First-principles data

Compound & Case & Theory & Chromium–bromine distance [Å] \\
\hline
gaseous CrBr & name: chromium monobromide & ωB97X-D3(BJ) & 2.360 \\